Ru-Cu-Al compound Ru<sub>2</sub>CuAl (Fm-3m) / PET-OMat-S (machine-learned potential) (remark: without LO-TO splitting) / highest optical phonon frequency at Γ 316 cm-1
Mo-Pt-Al compound MoPt<sub>2</sub>Al (P4/mmm) / DFT-PBEsol (remark: without LO-TO splitting) / highest optical phonon frequency at Γ 331 cm-1
TaV2Mn (Immm) / HISS (remark: without LO-TO splitting) / highest optical phonon frequency at Γ 356 cm-1
Mg4ZnGa (I422) / DFT-r2SCAN (remark: without LO-TO splitting) / highest optical phonon frequency at Γ 253 cm-1
Li2BaSnTe2Se2 (Fmm2) / DFT-r2SCAN (remark: without LO-TO splitting) / highest optical phonon frequency at Γ 327 cm-1
Ta-Pd-Au-Al compound Ta<sub>2</sub>PdAuAl<sub>2</sub> (C2/m) / SevenNet-l3i5 (machine-learned potential) (remark: without LO-TO splitting) / highest optical phonon frequency at Γ 485 cm-1
barium titanium arsenide (BaTiAs<sub>2</sub>) (P6<sub>3</sub>/mmc), +3.6% biaxial strain in the (0001) plane / SevenNet-0 (machine-learned potential) (remark: without LO-TO splitting) / highest optical phonon frequency at Γ 212 cm-1
Ag-In-Sn compound Ag<sub>10</sub>InSn (C2/m) / DFT-PBEsol (remark: without LO-TO splitting) / highest optical phonon frequency at Γ 169 cm-1